First-principles data

Within r²SCAN+rVV10, TlLiO in R-3m, no. 166 is found to have an electron mass (in the ab plane) of 0.65 m_e and an electron mass (along c) of 3.3 m_e.
C10H7Br2NO2 in P-1 was studied in r²SCAN+rVV10, where its electron mass (at 9° from a) equals 4.9 m_e, its electron mass (at 13° from the normal to the ac plane) equals 12 m_e and its electron mass (at 18° from the normal to the ab plane) equals 28 m_e.
ZrNa2GeSe4 in P2/m, no. 10 was studied in r2SCAN, where its electron mass (along b) equals 0.28 m_e, its electron mass (along [101]) equals 0.99 m_e and its electron mass (at 2° from [10−1]) equals 13 m_e.
Zn4V2O9 in P21 was studied in r2SCAN, where its electron mass (along b) equals 2.3 m_e, its electron mass (at 27° from the normal to the ab plane) equals 4.4 m_e and its electron mass (at 27° from a) equals 25 m_e.
Within r²SCAN+rVV10, YLa2Cs3Se6 in C2/m, no. 12 is found to have an electron mass (along b) of 0.52 m_e, an electron mass (at 6° from a) of 0.53 m_e and an electron mass (at 6° from the normal to the ab plane) of 0.61 m_e.
K2SbBr5 in C2, no. 5 was studied in r²SCAN+rVV10, where its electron mass (along b) equals 0.15 m_e and its electron mass (along c) equals 19 m_e.
Within r²SCAN+U+rVV10, V2Cs3Br9 in P6_3/mmc, no. 194 is found to have an electron mass (in the ab plane) of 2.3 m_e and an electron mass (along c) of 1.8 m_e.
Within r²SCAN+rVV10, C4H12BKO12Sr in P1 is found to have an electron mass (at 18° from the normal to the bc plane) of 2.4 m_e, an electron mass (at 9° from b) of 6.2 m_e and an electron mass (at 3° from the normal to the ab plane) of 29 m_e.